DFT results

With r2SCAN, we obtain for Mo on the Al site in Al1 Os1 in Pm-3m, cubic (remark: not checked against measurements) a Mo impurity formation energy, referenced to bulk Mo and bulk Al of 0.39 eV.

With PBEsol ΔSCF on r²SCAN+rVV10 geometries, we obtain for a Cl atom (bonded to 3 F, and to O of the surface) of intact adsorbed ClF3 on TiO2(101) (anatase, clean surface) (coverage 0.86 per nm²) (remark: not checked against measurements; at best metastable, as a reacted form is lower; less sure, as electrons probably drifted into a level that the hole pulls down) a ΔBE(Cl 2p3/2) vs. gas-phase ClF3 (reference Cl bonded to 3 F) of -3.34 eV.

With PBE0-D3(BJ)/SMD//B3LYP-D4, we obtain for the aqueous cleavage of the Si-O bond of Si(OH)F2-OH by H2PO4⁻ (3 further explicit waters, etchant at 1 mol/L, associative path) (remark: this method missed its lab check) a Gibbs free energy change from the separated reactants to the product complex at 25 °C of 0.8 kJ/mol.

Calculations on the transition state of the gas-phase ligand exchange Ru(acac)2(CO)2 + SiH(CH3)3 → RuH(acac)(CO)2 + Si(CH3)3(OC(CH3)(CHC(CH3)(O))) (singlet path; acac: acetylacetonate) with ωB97X-D3(BJ) yield an absolute frequency of the imaginary mode of 87 cm^-1, a length of the additional Ru-Si bond between the two reactants of 3.07 Å, a Mayer bond order of the additional Ru–Si bond between the two reactants of 0.21 and a net Hirshfeld charge on the first reactant moiety of 0.06 e.

Calculations on the etch step (*CH2)2(*O)SiF + HF(g) + HF(g) → (*CH2)2SiF2 + *OH + HF(g) (HF breaking the Si-O back bond, with a second HF as the proton's relay; CH2 in place of two of the site's O neighbours) on (101)-oriented α-cristobalite SiO2 with 4.9 single surface silanol groups per square nanometer (1.63 nm² cell) with HSE06-D3(BJ)//r²SCAN+rVV10 yield a calculated electronic band gap of the thin slab prior to the step, with surface states included of 7.10 eV, a slab valence band maximum (VBM) including surface states, relative to vacuum, before reaction of -8.38 eV, an E_LUMO − E_vac of the slab before reaction of -1.28 eV, a calculated electronic band gap of the thin slab model at the end of the step, including surface states, with any evolved gas removed of 7.42 eV, a slab HOMO energy vs. vacuum after reaction, with any gas-phase product removed of -8.76 eV and a bottom of the slab's unoccupied states relative to vacuum at the end of the step, with any evolved gas removed of -1.34 eV.

Calculations on an O atom (bonded to 3 Ga; 3.72 Å from the defect) at interstitial H (charge +1; as a hydroxyl; nearest metals Ga at 2.4 Å, Ga at 2.7 Å, Ga at 3.1 Å, Ga at 3.3 Å and Ga at 3.3 Å) in amorphous Ga2O3 with LAK on r²SCAN geometries (remark: such values missed their lab check; a learned potential made the glass) yield a C_Q(¹⁷O) of 5.13 MHz.

With r²SCAN ΔSCF, we obtain for a Ga atom (with a share of the trapped electrons; neighbours O at 1.84, 1.94, 2.06 and 2.21 Å; nearest metal In at 2.69 Å; 1.7 Å from the defect) at an O vacancy holding one H (charge -1; as H on metal; the missing O was bonded to 3 In and 1 Ga; nearest metals Ga at 1.7 Å, In at 2.0 Å, In at 2.4 Å, In at 2.7 Å and In at 2.9 Å) in amorphous In-Ga oxide (In:Ga = 1:1) (remark: not checked against measurements; a learned potential made the glass; the structure isn't a minimum in HSE06; it may ionize in a larger cell; metals trap two of the electrons, and in HSE06 such forms are almost never as stable as charge +1; without the cell's charged background, about 0.2 eV higher per unit of positive charge) a XPS chemical shift ΔEb of the Ga 2p level relative to its mean in the defect-free film of -1.00 eV.

With HISS, we obtain for a threefold-coordinated Ge atom bonded to three Si atoms near the interface of strain-relaxed Si0.75Ge0.25(001) with SiO2 (0.5 Å into the Si0.75Ge0.25 from interface 2, total charge 0, reaction: Ge• + HF → Ge-F + H) (remark: one path at one site in one model; the released atom ends up bonded, not free; the products have a lower arrangement; not checked against measurements) a FS energy referenced to the separated reactants, neutral dangling bond and gas-phase HF of -0.01 eV.

With r²SCAN-D4/SMD//B3LYP-D4, we obtain for the aqueous cleavage of the Si-O bond of Si(OSi(OH)3)F2-OSi(OH)3 (a cluster model of SiO2) by water (helped by H3PO4) (3 further explicit waters, etchant at 1 mol/L, associative path) (remark: this method missed its lab check) a ΔG(TS4) vs. separated reactants (Si–O cleavage, 25 °C) of 33.1 kJ/mol and a Gibbs free energy change from the separated reactants to the product complex at 25 °C of 9.0 kJ/mol.

With one-shot HSE06 on r²SCAN+rVV10 orbitals and geometries, we obtain for an isolated slab with 6 metal-atom layers built from bulk ferroelectric Pca21 ZrO2 in the (001) orientation (polar axis c, 1×2 cell, with 2 × (OH⁻ added on the positive face and H⁺ added on the negative face), doped with 1 La for Zr and 1 interstitial H per 53 Å² cell, dopants in the middle layers) (remark: not checked against measurements; sensitive to the arrangement of H; the k-mesh can miss a band edge) an ionisation potential at the positive polar surface of 7.57 eV, an ionisation energy I of the surface with negative bound charge of 7.71 eV, an E_vac − E_CBM at the positive polar face of 2.39 eV, a P− surface electron affinity of 2.52 eV and a calculated bandgap (counting any surface states) of 5.18 eV.

With ωB97M-V//ωB97X-D3(BJ), we obtain for the product-side complex in the gas-phase protolytic ligand exchange ZrHF3 + H2 → ZrH2F2 + HF (singlet) (remark: not checked against measurements) a H(298 K) − ΣH(free reactants, 298 K) of 183.1 kJ/mol.

With r2SCAN, we obtain for an As vacancy carrying 2 added H near the interface of an Al2O3 layer on Ga-terminated GaAs(001) (1.7 Å into the GaAs from interface 1, the upper cation-terminated (001) face of GaAs against Al2O3) (remark: one site in one model; this method missed its lab check) an O-H bond length, charge state -1 of 0.976 Å, an O-H stretch harmonic vibrational frequency in the -1 charge state of 3460 cm^-1, an anharmonic O-H stretch wavenumber, charge state -1 of 3181 cm^-1, a harmonic O-D stretching-mode wavenumber in the -1 charge state of 2519 cm^-1 and an anharmonic fundamental O–²H stretch wavenumber, charge state -1 of 2372 cm^-1.

Calculations on a Ga atom (with a share of the trapped electrons; neighbours O at 1.84, 1.95 and 2.05 Å; nearest metal Zn at 2.45 Å; 1.38 Å from the defect) at an O vacancy (charge 0; the missing O was bonded to 1 Ga and 3 Zn; nearest metals Zn at 1.2 Å, Ga at 1.4 Å, Zn at 3.0 Å, Zn at 3.2 Å and Ga at 3.2 Å) in amorphous In-Ga-Zn-O (In:Ga:Zn = 1:3:2) with LAK ΔSCF on r²SCAN geometries (remark: not checked against measurements; a learned potential made the glass; includes a lasting rearrangement of the glass) yield a XPS chemical shift ΔEb of the Ga 2p level relative to its mean in the defect-free film of -0.69 eV.

Calculations on Ge on the S site in ordered ZnSe0.25S0.75 in P-43m, cubic (an ordered alloy) with r²SCAN with HSE06 band edges (remark: an unsure finite-size correction; the host's gap may be too narrow) yield an ε(4+/+) − Ev of 0.39 eV and an Ec − ε(4+/+) of 2.65 eV.

Calculations on N on the O site complexed with Sr on the Zr site in baddeleyite (ZrO2) (charge +2, spin 1/2, on the O site with 3 Zr at a mean 2.09 Å, about C1 symmetry, nucleus: Zr with 7 O at 2.01 to 2.35 Å, 3.15 Å from the atom with the most spin) with PBEsol on HSE06 geometries (remark: the isotropic part lacks core polarization) yield an anisotropic component (A∥ − A_iso)/2 of the ⁹¹Zr hyperfine tensor of -2.72 MHz.

Calculations on a Zn atom (bonded to 4 O; 3.02 Å from the defect) at interstitial H (charge -1; as H on metal; nearest metals Zn at 1.6 Å, In at 1.9 Å, In at 2.3 Å, Zn at 3.0 Å and Zn at 3.5 Å) in amorphous In-Ga-Zn-O (In:Ga:Zn = 3:1:1) with LAK on r²SCAN geometries (remark: such values missed their lab check; a learned potential made the glass; usually not the lowest form at this charge) yield a ⁶⁷Zn NMR quadrupolar coupling parameter C_Q of -13.3 MHz.

Calculations on a Ga atom (bonded to 4 O; 3.55 Å from the defect) at an O vacancy holding one H (charge -1; as H on metal; the missing O was bonded to 1 Ga and 3 Zn; nearest metals Ga at 1.7 Å, Zn at 1.9 Å, Zn at 2.1 Å, Zn at 2.3 Å and Ga at 3.5 Å) in a-Ga-Zn-O (cation ratio Ga:Zn = 1:2) with HSE06 on r²SCAN geometries (remark: such values missed their lab check; a learned potential made the glass; metals trap two of the electrons, and in HSE06 such forms are almost never as stable as charge +1) yield a gallium-71 quadrupolar coupling C_Q of -4.3 MHz.

With harmonic transition-state theory on RPBE//rev-vdW-DF2, we obtain for the reaction MoO2(acac)2* → MoO2(CH3C(O)CHC(CH2)O)(acac)* + H* on Mo(321) precovered with 5.4 CH3 per nm² (1.67 nm² cell, acac: acetylacetonate) (remark: the layer rearranges into a higher form than its reference, and a lower one may exist; a stray imaginary mode, so a lower structure may lie near; the search may have missed a lower arrangement of the layer; may be too fast, as any rise to the separated fragments isn't counted) a log10(kf/s⁻¹) at 200 °C of 7.8, a log10(kf/s⁻¹) at 300 °C of 8.9 and a log10(kf/s⁻¹) at 400 °C of 9.7.

Calculations on the gas-phase addition MoO2(acac)2 + SiH2Cl2 → MoO(SiH2ClO)(acac)2Cl (acac: acetylacetonate) with PW6B95-D3(BJ)//ωB97X-D3(BJ) (ωB97X-V for some structures) (remark: not checked against measurements) yield an enthalpy change of the reaction at 298 K of -11.3 kJ/mol.

Calculations on the etch reaction ZrF4(s) + DME(g) → ZrF4(DME)(g) (DME = 1,2-dimethoxyethane) of bulk crystalline ZrF4 in C2/c with RPBE//r²SCAN+rVV10 (remark: only r2SCAN+rVV10 has a lab check's verdict) yield a total reaction energy per atom removed of -0.07 eV.

Calculations on the aqueous cleavage of the Si-N bond of Si(OSiH3)(NH2)2-NHSiH3 (a cluster model of silicon oxynitride) by F⁻ with NH4⁺ (3 further explicit waters, etchant at 1 mol/L, its parts already together, associative path) with r²SCAN-D4/SMD//B3LYP-D4 (remark: this method missed its lab check) yield a complexation free energy at 25 °C (reactant complex minus separated reactants) of 14.7 kJ/mol, a ΔG‡(TS1) vs. separated reactants (Si–F formation, 25 °C) of 40.2 kJ/mol, a ΔG(INT1, adduct) at 25 °C relative to separated reactants of 18.4 kJ/mol, a Gibbs free energy of the second transition state (H transfer) relative to the separated reactants at 25 °C of 34.4 kJ/mol, a G(INT2, adduct) − G(separated reactants) at 25 °C of 20.8 kJ/mol and a G(TS3, Si-N breaking) − ΣG(isolated reactants) at 25 °C of 30.9 kJ/mol.

With LAK on r²SCAN geometries, we obtain for an O vacancy holding one H (charge 0; with one electron trapped on metals) in a-InGaZnO4 (low density, 4.75 g/cc) (remark: not checked against measurements; a learned potential made the glass; such forms are almost never the stable ones; some sites may ionize in a larger cell; some sites have a separate and much higher structure than the next lower charge's) an rms width of the whole ESR spectrum from In, Ga and H hyperfine splittings (mean of 25 sites) of 466.3 mT, a narrowest overall EPR linewidth (standard deviation) from In, Ga and H hyperfine interactions across 25 sites of 10.3 mT, a greatest overall electron spin resonance rms line width due to In, Ga and H hyperfine structure among 25 sites of 813.0 mT and a 1σ spread among 25 sites in the standard deviation of the whole electron spin resonance pattern due to indium, gallium and hydrogen hyperfine splittings of 276.7 mT.

With rev-vdW-DF2, we obtain for the surface reaction Al(CH3)(ads) + H(ads) → Al(ads) + CH4(ads) on Rh(100) a dTS(Al-C), breaking bond of 2.17 Å, a transition-state C–H distance for the bond being formed of 1.49 Å, an absolute value of the transition-state imaginary frequency, frozen slab of 1180 cm^-1, a Bader charge on the adsorbate in the transition state (net) of 1.43 e and a zero-point energy correction to the forward activation energy of -0.02 eV.

Calculations on the formation of [MoO3(C6H5O)(OH)]²⁻ from [MoO4]²⁻ and C6H6O in aqueous solution (ligand, in any protonation state: phenolate) with PBE0-D3(BJ)/SMD//B3LYP-D4 with 12 explicit outer waters (remark: not checked against measurements, and ωB97M-V/SMD's mean absolute error on binding constants is 2.5 log units) yield a log K at 25 °C of -7.2.